Compound	Space group	System	Theory	Remark	Result
amorphous indium-gallium oxide (1:2 In:Ga)	-	In atom (bonded to 6 O; 3.88 Å from the defect) at an O vacancy (charge 0; the missing O was bonded to 1 In and 2 Ga; nearest metals Ga at 1.6 Å, In at 1.7 Å, Ga at 1.9 Å, Ga at 3.0 Å and Ga at 3.4 Å)	r2SCAN meta-GGA	such values missed their lab check, which had only other elements; a learned potential made the glass	quadrupole coupling constant C_Q of ¹¹⁵In -254 MHz; η_Q 0.59
layer of adsorbed CH3C on aluminum-terminated NiAl (100)	-	surface cell area 1.0 nm²	rev-vdW-DF2	a forced packing, past saturation	electron work function at a surface coverage of 12.1 nm⁻² 3.43 eV; average Bader charge per adsorbate at a coverage of 12.1 nm⁻² -1.82 e
surface reaction Al(N(CH3)2)F(ads) → AlF(ads) + N(CH3)2(ads) on aluminum-terminated Ni2Al3(10-11)	-	-	harmonic transition-state theory on RPBE//rev-vdW-DF2	-	log10(k_1/s⁻¹), forward step, T = 200 °C 5.2; log10(k_1/s⁻¹), forward step, T = 300 °C 6.6; log10(k_1/s⁻¹), forward step, T = 400 °C 7.6; base-10 logarithm of the per-site reverse rate constant in s⁻¹ at 300 °C and unit coverages 2.6
amorphous SnO2	-	reaction Sn-O + NH3 → Sn-NH2 + H-O of one molecule with one Sn-O bond, at one 2.01 Å bond picked for a low transition state, with the attacked Sn bonded to 6 O, and the leaving O to 3 Sn at angles of 132° and 138° to the bond	r2SCAN on r2SCAN+rVV10 geometries	barely checked against measurements; a learned potential made the glass; other bonds change too; probably about 0.2 eV too low, to judge by coupled cluster on molecules; the search is unsure in glasses with a metal; includes the molecule's move from another atom, where it may react more easily; the attacked bond doesn't fully break	transition-state energy above the molecule's lowest state beside the bond 0.47 eV
freestanding (211)-oriented antipolar Pbca ZrO2 thin film with a thickness of 5 cation layers	-	hkl in the 10.1 × 5.3 × 5.1 Å cell setting, O → 2 F substitution at a coverage of 4 per 91 Å² on each surface	r2SCAN+rVV10	not checked against measurements	average bond distance in metal layer 1 counting inward from the surface (mean of top and bottom) 2.126 angstrom; average bond distance in metal layer 2 counting inward from the surface (mean of top and bottom) 2.152 angstrom; average bond distance in metal layer 3 counting inward from the surface (mean of top and bottom) 2.151 angstrom
hydroxylated (0001) face of La2O3 in the hexagonal phase with an areal density of 10.0 OH per nm²	-	band of the bend of OH bonded to two La (mixed with the bend of OH bonded to three La; the 3rd highest in wavenumber of 3 such; one mode per cell) at the reacting site before the step O-H* + HfCl4 → O-HfCl3* + HCl, cell area 1.2 nm²	rev-vdW-DF2	such values missed their lab check in r2SCAN+rVV10; one of several forms of this termination	harmonic vibrational wavenumber ν̃ 461 cm-1
Ta(CH3O)4* dissociation to Ta(CH3O)3* and CH3O* on the Al-terminated Al3Ta(110) surface at a precoverage of 10.8 O nm⁻²	-	surface cell area 1.4 nm²	RPBE//rev-vdW-DF2	the surface itself rearranges; the layer rearranges into a lower form than its reference; the layer has a lower arrangement that the search missed; the barrier may be too high, as the path starts above the reactants' lowest state; the saddle has no imaginary mode on a rigid slab; counts from the reactant's rearranged layer; the barrier may be too low, as DFT didn't follow the whole path	forward activation barrier from the adsorbed reactant 0.90 eV
GaN(10-10) (clean surface)	-	C atom (in CH3; bonded to 3 H, and to Ga of the surface; one of 2 alike) of reacted AlMe3 (split into CH3Al (on Ga and N) and 2 × CH3 (on Ga)), adsorbed at an areal density of 1.01/nm²	r2SCAN ΔSCF on r2SCAN+rVV10 geometries	not checked against measurements; other products may be lower	ΔE_B(C 1s) relative to gaseous Me3Al (reference C bound to 3 H and Al) -1.05 eV; initial-state contribution to the C 1s core-level shift relative to C bonded to 3 H and Al in gas-phase AlMe3 0.72 eV; screening contribution to the C 1s CLS relative to gas-phase trimethylaluminum (C bonded to 3 H and Al) -1.77 eV
Al7GaN8	Cm	Ce_Ga center, ordered phase of the alloy	r2SCAN meta-GGA	-	QTAIM charge of the Ce atom with the defect in the +1 charge state 2.04 e; QTAIM charge of the Ce atom with the defect in the 0 charge state 1.76 e
a regular Si-O bond near the interface of SiO2 on relaxed Si0.25Ge0.75(001)	-	2.1 Å into the amorphous SiO2 from interface 1, total charge 0, reaction: among the atoms of Si-O + H2, a step that breaks Si-O and H-H and forms Si-H and O-H	r2SCAN meta-GGA	one path at one site in one model; a more direct path may be much lower; not checked against measurements	forward activation energy 3.08 eV; activation energy for the reverse reaction, E_a,r 1.17 eV
Si-N bond cleavage in Si(NHSiH3)2(NH2)-NHSiH3 (silicon nitride cluster model) by HO2⁻ in water, O-O bond of HO2⁻ retained	-	associative attack at 1 molar etchant, with 3 more water molecules included explicitly	ωB97M-V/C-PCM//B3LYP-D4	this method missed its lab check	ΔG(separated reactants → reactant complex) at 25 °C 10.4 kJ mol⁻¹; free energy of the Si–O bond-forming transition state TS1 relative to the isolated reactants at 25 °C 41.7 kJ mol⁻¹; G_rel of the 1st intermediate (adduct, T = 25 °C, referenced to separated reactants) 22.7 kJ mol⁻¹; ΔG(separated reactants → TS2) at 25 °C (H transfer) 52.5 kJ mol⁻¹; ΔG(IM2) relative to isolated reactants (adduct, T = 25 °C) 52.6 kJ mol⁻¹; ΔG(separated reactants → Si-N cleavage TS3) at 25 °C 57.1 kJ mol⁻¹
amorphous In-Ga-Zn-O (In:Ga:Zn = 2:1:1)	-	O atom (bonded to 3 In and 1 Zn; 2.52 Å from the defect) at interstitial H (charge +1; as a hydroxyl; nearest metals Zn at 2.5 Å, In at 2.5 Å, Ga at 2.7 Å, In at 2.7 Å and In at 2.9 Å)	r2SCAN meta-GGA	not checked against measurements; a learned potential made the glass; includes a lasting rearrangement of the glass; without the cell's charged background, about 0.2 eV higher per unit of positive charge; with the core hole its sign may differ	O 1s binding energy shift in the initial-state approximation, relative to the O mean in the pristine film -0.08 eV; initial-state O 1s core-level binding energy shift relative to the same atom in the defect-free structure 0.31 eV
alpha-Al2O3	R-3c	Y on Al's site next to a vacancy of O, net spin 0 μB at charge +2 and 1 μB at charge +1, in a metastable form at charge +1	HSE06 + one-dimensional multiphonon theory	other routes probably dominate; such values missed their lab check badly, and real capture can be far faster	electron capture cross section by direct multiphonon emission at 300 K for the defect in charge state +2 1.7e-23 cm²; electron capture cross section by direct multiphonon emission at 150 K for the defect in charge state +2 7.6e-24 cm²; electron capture cross section by direct multiphonon emission at 450 K for the defect in charge state +2 1.1e-22 cm²; nonradiative electron capture coefficient at 300 K, direct multiphonon emission, for a center initially in charge state +2 3.1e-16 cm³/s; E_a of the electron capture cross section around 300 K, defect initially in charge state +2 0.08 eV
interstitial In in amorphous NbN	-	relaxed from the largest voids, site-averaged	RPBE on r2SCAN geometries	the same calculation in r2SCAN missed its lab check; a learned potential made the glass; other atoms move most in some hops; an estimate, as the glass settled further at some sites; the glass settled further at some sites; single hops understate the barrier to diffusion	solution energy at the easiest hop's saddle against bulk In 3.82 eV
α-cristobalite SiO2(101) with 4.9 Si-H groups per nm²	-	O atom (bonded to O and Si of the surface) of adsorbed atomic O, adsorbed at an areal density of 0.61/nm²	HSE06 ΔSCF on r2SCAN+rVV10 geometries	not checked against measurements; at best metastable, as a reacted form is lower; a bond of the surface opens; less sure, as electrons probably drifted into a level that the hole pulls down	ΔBE(O 1s) vs. gas-phase H2O (reference O bonded to 2 H) -1.06 eV
P	Cmce	black-phosphorus-type structure, axes a < c < b, in tension along [100], other stresses relaxed	r2SCAN+rVV10	not checked against measurements; approximate; only a few wavevectors were tested	Cauchy stress at the first lattice instability (soft-phonon type) 19.1 GPa; relative elongation ΔL/L_0 at the first loss of stability 21.5 %
the reaction HCOOH* → HCOO* + H* on Ru(0001) precovered with 2.9 CH2CHCH2 per nm²	-	1.02 nm² cell	r2SCAN+rVV10//rev-vdW-DF2	not checked against measurements	reaction energy with each species adsorbed separately -1.46 eV
amorphous In-Ga-Zn-O (In:Ga:Zn = 4:1:1)	-	In atom (bonded to 5 O; to 6 O without the defect; 2.37 Å from the defect) at an O vacancy (charge +2; the missing O was bonded to 3 In; nearest metals In at 2.3 Å, In at 2.4 Å, In at 2.8 Å, In at 3.6 Å and In at 3.6 Å)	r2SCAN meta-GGA	not checked against measurements; a learned potential made the glass; includes a lasting rearrangement of the glass; without the cell's charged background, about 0.2 eV higher per unit of positive charge; with the core hole its sign may differ	In 1s binding energy shift in the initial-state approximation, relative to the In mean in the pristine film 0.01 eV; initial-state In 1s core-level binding energy shift relative to the same atom in the defect-free structure 0.57 eV
C substitution for Si at the (011) TB of C54 TiSi2	-	1 solute atom per 1.13 nm², axes chosen with a < b < c	r2SCAN meta-GGA	not checked against measurements	segregation energy from its most stable form, off the lattice sites beside an empty Si site, in bulk TiSi2 (negative if bound) (most stable site) -0.54 eV
the gas-phase protolysis Ti(N(CH3)2)4 + (CH3)3CNH2 → Ti((CH3)3CNH)(N(CH3)2)3 + HN(CH3)2	-	-	ωB97X-D3(BJ)	-	change in entropy from reactants to products at 298 K and 1 bar -7.0 J/(mol K); zero-point energy correction to the reaction enthalpy 1.1 kJ mol⁻¹
otherwise clean Ge(001)-2×1	-	reaction Br* + H* → HBr(g) (recombinative desorption) at the two atoms of one dimer (Ge-Br and Sn-H), 2.56 nm² cell	RPBE//r2SCAN+rVV10	not checked against measurements	E_rxn to fully separated products 1.06 eV; reaction energy with products still adsorbed 1.09 eV; energy required to desorb the gaseous product -0.03 eV
second transition state in the aqueous oxidation of the Ge-Si bond of Ge(OH)2-Si on an edge of a ten-atom cage cut from silicon and capped with H, as on a (100) face, with Si elsewhere (a cluster model of SiGe) by HO2⁻	-	3 further explicit waters, etchant at 1 mol/L, multistep oxidation; at this point: Ge-O forms, Ge-Si breaks and O-O breaks	B3LYP-D4/C-PCM	-	Ge–Si distance to the leaving group 2.821 angstrom; imaginary-mode frequency ν_i (magnitude) 173 cm-1; forming Ge–O bond distance 2.518 angstrom; ∠(forming bond, bond to LG) 37 deg
Mn-doped InAs (F-43m, 5.6×10²⁰ cm⁻³, 3.12% of In sites substituted)	-	periodically repeated neutral impurity, at the pure host's r2SCAN+rVV10 lattice constants, SOC not included	TASK on r2SCAN geometries	not checked against measurements	band velocity at the Fermi surface normalized to the undoped band's (corrected for the dopant array's band folding) 0.96; spectral weight retained by the unfolded band at E_F 87 %; Mn-projected weight of the band at E_F 5.8 %; projected weight of the undoped band on the atom to be replaced, at the Fermi surface 0.8 %
gas-phase dissociative electron attachment e⁻ + Co(CO)2(NO)(NMe3) → Co(CO)(NO)(NMe3)⁻ + CO	-	-	r2SCAN-D4//ωB97X-D3(BJ)	not checked against measurements	0 K thermochemical limit for the reaction 1.28 eV